Ga₅AlP₅As (space group Cm, #8), (001) in-plane biaxial strain of -0.5% by vdW-DF2 -> hole effective mass (harmonic mean over directions) 0.240 m_0
Hf₂TiVO₈ (space group Cm, #8), uniaxial [001] strain of -0.75% by PBEsol -> highest spin moment of any atom 0.914 μ_B, ΔE vs. the undeformed cell 0.482 meV per atom, σ_uniaxial (tensile > 0) -1.401 GPa